Simulation summary

Compound	Symmetry	Case	Functional	Remark	Result
the gas-phase reaction Al(N(CH3)2)3 → Al(N(CH3)2)2 + N(CH3)2	-	-	a collision-limit estimate on PBE0-D3(BJ) with Lindemann falloff	not checked against measurements	log10 of an upper bound on the rate constant in s⁻¹ (300 °C, in 100 Pa of N2) -12.6
gaseous Al(C2H5)3	-	-	r2SCAN+rVV10	-	dimerisation energy (per dimer, negative if bound) -1.10 eV
single gas-phase pair of neutral Ne and Br atoms	-	energies in the center-of-mass system, collision at zero impact parameter, lowest state found	scalar-relativistic CCSD(T)	not checked against measurements	distance of closest approach (at 1 eV) 2.094 Å; distance of closest approach (at 3 eV) 1.797 Å; distance of closest approach (at 10 eV) 1.456 Å; distance of closest approach (at 30 eV) 1.149 Å; distance of closest approach (at 100 eV) 0.879 Å; distance of closest approach (at 300 eV) 0.667 Å
amorphous Al2O3 with 7.2×10¹⁴ OH/cm²	-	butyl(dimethylamino)dimethylsilane adsorbed, 2.22 nm² supercell	transition-state theory on r2SCAN+rVV10	not checked against measurements; one patch of a glass that a learned potential made; the slab has a lower form	Arrhenius activation energy of molecular desorption (250 °C) 1.26 eV; log10 of the prefactor of molecular desorption in s⁻¹ (250 °C) 21.0; log10 of the rate constant of molecular desorption in s⁻¹ (150 °C) 6.0; log10 of the rate constant of molecular desorption in s⁻¹ (250 °C) 8.9; log10 of the rate constant of molecular desorption in s⁻¹ (350 °C) 10.8; log10 of the rate constant of molecular desorption in s⁻¹ (450 °C) 12.2
hexagonal Zr	P6_3/mmc, no. 194	H bound to a monovacancy, nearest neighbors of H: 3 Zr	r2SCAN	-	Bader charge of H -0.74 e; Bader volume of H 8.7 Å³
tetragonal (P42/nmc) HfO2 doped with 6.25 at.% Ce (cation basis)	-	on a (111) polar-phase template at +2% epitaxial strain, in its own energetically favored orientation, one Hf30Ce2O64 quasirandom configuration	r2SCAN	the same calculation in r2SCAN+rVV10 missed its lab check; the tetragonal cell is distorted, and is tetragonal only on average	mean static permittivity (at fixed strain) 25.3; static permittivity normal to the film (at fixed strain, with its fourfold axis at about 55° to the film's normal) 24.8; lowest principal static permittivity (at fixed strain) 19.3; middle principal static permittivity (at fixed strain) 27.5; highest principal static permittivity (at fixed strain) 29.2
layered hexagonal GaN alloyed with Dy (8.33% of the cation sublattice), flat layers imposed	-	zero stress, one Ga44Dy4N48 special quasirandom structure (SQS)	r2SCAN+rVV10	-	mean Bader charge of Ga 1.69 e; mean Bader charge of Dy 1.91 e; mean Bader charge of N -1.71 e
organosilicate glass (SiCOH) in porous form (methyl:Si = 2:3, cell formula Si27C18O45H54)	-	one Ar atom, at the minimum-energy site of one simulation cell, centre 2.95 Å from the closest atom of the guest-free glass, closest contact Ar···H = 2.99 Å	rev-vdW-DF2 on r2SCAN+rVV10 geometries	not checked against measurements; the glass is a bond-switching model	solution energy (from the free gas, negative if bound) -0.18 eV
c-In2O3	-	Li substituting for In, on In bonded to 6 O at 2.19 Å on average, magnetization 1 μB per cell at charge -1 and 0 μB per cell at charge -2	HISS	one charge is never the lowest (negative U); this method missed its lab check	transition level above valence band (-1/-2) 1.90 eV; transition level below conduction band (-1/-2) 1.65 eV
gas-phase dissociative electron attachment e⁻ + VCl3(OEt) → VCl2(OEt)⁻ + Cl	-	-	ωB97M-V//ωB97X-D3(BJ)	not checked against measurements	thermochemical threshold energy at 0 K 0.83 eV
amorphous InGaO_x (In/Ga = 1/1)	-	O atom (bonded to 1 In and 2 Ga; 3.25 Å from the defect) at interstitial H (charge +1; as a hydroxyl; nearest metals Ga at 2.5 Å, Ga at 2.7 Å, In at 2.7 Å, In at 2.7 Å and Ga at 2.8 Å)	HSE06 on r2SCAN geometries	such values missed their lab check; a learned potential made the glass	quadrupole coupling C_Q of ¹⁷O 6.25 MHz
Ti substitution for Si at the (101) TB of C54 TiSi2	-	one antisite atom per 0.80 nm², with a the shortest axis and c the longest	r2SCAN	not checked against measurements; the host has moments that may be an artifact	Rice-Wang change in the work of separation per antisite atom (negative if embrittling) (antisite atom at its most stable site on either fracture surface) -0.79 eV; change in the work of separation per area (antisite atom at its most stable site on either fracture surface) -0.16 J/m²; free-surface segregation energy from a substitutional site in bulk TiSi2 (negative if bound) (antisite atom at its most stable site on either fracture surface) -1.47 eV
HfO2	Pca21	interstitial Pd	HSE06	-	distance from the Pd atom to its nearest neighbour, O (charge +4) 1.93 Å; distance from the Pd atom to its nearest neighbour, O (charge +2) 1.93 Å; distance from the Pd atom to its nearest neighbour, O (charge +1) 2.03 Å; distance from the Pd atom to its nearest neighbour, O (charge 0) 2.16 Å; distance from the Pd atom to its nearest neighbour, O (charge -2) 2.29 Å; distance from the Pd atom to its nearest neighbour, O (charge -4) 2.12 Å
single gas-phase pair of neutral Li and Kr atoms	-	for the lowest-energy unrestricted determinant found	scalar-relativistic r2SCAN	-	expectation value of S² (0.1 Å apart) 0.76; expectation value of S² (0.125 Å apart) 0.76; expectation value of S² (0.15 Å apart) 0.76; expectation value of S² (0.2 Å apart) 0.76; expectation value of S² (0.25 Å apart) 0.76; expectation value of S² (0.3 Å apart) 0.76
amorphous In-Ga-Zn-O (In:Ga:Zn = 3:2:1)	-	O atom (bonded to 1 In, 1 Ga and 1 Zn; 2.90 Å from the defect) at an O vacancy holding one H (charge +1; as H on metal; the missing O was bonded to 2 In and 2 Ga; nearest metals Ga at 2.1 Å, In at 2.2 Å, In at 2.2 Å, Ga at 2.4 Å and In at 3.5 Å)	r2SCAN	such values missed their lab check; a learned potential made the glass	quadrupole coupling C_Q of ¹⁷O 4.62 MHz; field-gradient asymmetry η 0.66
the reaction Ta(CH3)Cl* → TaCl* + CH3* on Si-terminated TaSi2(10-12)	-	-	harmonic transition-state theory on rev-vdW-DF2	this method missed its lab check on barriers	log10 of the forward rate constant in s⁻¹ (200 °C) 7.8; log10 of the forward rate constant in s⁻¹ (300 °C) 8.7; log10 of the forward rate constant in s⁻¹ (400 °C) 9.4; log10 of the backward rate constant in s⁻¹ (300 °C, per site at unit coverages) 4.7
a regular O atom near the interface of amorphous Al2O3 on amorphous InGaZnO4	-	2.0 Å into the amorphous Al2O3 from interface 2, total charge +1, reaction: O-H → H on another O, sought towards the channel's middle	HSE06	one path at one site in one model; not checked against measurements	forward barrier 0.39 eV; reverse barrier 0.21 eV; reaction energy (final less initial state) 0.18 eV
TiC	Fm-3m	B trapped at a vacancy of Ti, B next to 4 C, host C displaced off the lattice sites, including the vacancy's formation, B taken from α-rhombohedral B, removed Ti referred to the pure element	r2SCAN+rVV10 on rescaled r2SCAN geometries	not checked against measurements	solution energy (without zero-point energy) 5.50 eV
tetragonal YBi2Cu2O4Se2	I4/mmm, no. 139	structure optimized with r2SCAN	r2SCAN + spin-orbit coupling + Boltzmann transport with a constant mean free path	the same calculation in r2SCAN missed its lab check; so anisotropic that a polycrystal's value can lie far from the mean; numerically unsure, as it hardly conducts in one direction	ordinary weak-field Hall coefficient at 295 K (negative if electron-like) (field along a) -6.11 ×10⁻¹⁰ m³/C; ordinary weak-field Hall coefficient at 295 K (negative if electron-like) (field along c) 9.94 ×10⁻¹⁰ m³/C; ordinary weak-field Hall coefficient at 295 K (negative if electron-like) (averaged over directions) -0.761 ×10⁻¹⁰ m³/C
near-interface indium dangling bond (backed by two phosphorus atoms and one oxygen atom) in a stack of Al2O3 on indium-terminated InP(001)	-	0.4 Å into the InP from interface 1, the upper cation-terminated (001) face of InP against Al2O3, Fermi level at the VBM of InP, against H2 molecules	HISS	one site in one model; not checked against measurements	formation energy from the H-passivated site (charge 0) 0.59 eV; formation energy from the H-passivated site (charge -1) 2.31 eV
second transition state in the aqueous cleavage of the Si-Si bond of Si(OH)F-Si on an edge of a ten-atom cage cut from silicon and capped with H, as on a (100) face (a cluster model of silicon) by HF	-	3 further explicit waters, etchant at 1 mol/L, associative path; at this point: Si-Si breaks	ωB97M-V/SMD//B3LYP-D4	-	Si-Si Wiberg bond order (bond to the leaving group) 0.14; intrinsic atomic orbital charge on the central Si 1.60 e; intrinsic atomic orbital charge on the leaving Si -0.42 e
wurtzite AlN with Be on 2.08% of the cation sites and O on 2.08% of the anion sites	-	stress-free, one quasi-random Al47BeN47O cell	HSE06	-	longitudinal sound speed along c at open circuit 11.17 km/s
uncovered (110) face of tungsten	-	F atom (bonded to 3 W of the surface; one of 2 alike) of reacted ClF3 (split into Cl (on W) and 3 × F (on W)), coverage 0.88 × 10¹⁴ cm⁻²	PBEsol ΔSCF on r2SCAN+rVV10 geometries	its lab check passed, but had no case like this; other products may be lower	core-level F 1s binding energy (from the Fermi level, calibrated to one measured line) 684.87 eV
low-density amorphous InGaZnO4 (5.53 g/cm³)	-	O atom (bonded to 2 In and 1 Ga; 3.32 Å from the defect) at an O vacancy holding one H (charge -1; as H on metal; the missing O was bonded to 2 In and 1 Ga; nearest metals Ga at 2.0 Å, In at 2.6 Å, In at 2.9 Å, Ga at 2.9 Å and Zn at 3.3 Å)	r2SCAN	not checked against measurements; a learned potential made the glass; metals trap two of the electrons, and in HSE06 such forms are almost never as stable as charge +1; without the cell's charged background, about 0.2 eV higher per unit of positive charge; with the core hole its sign may differ	initial-state O 1s binding-energy shift (relative to its element's mean in the defect-free film) -0.10 eV; initial-state O 1s binding-energy shift (relative to the same atom without the defect) 0.42 eV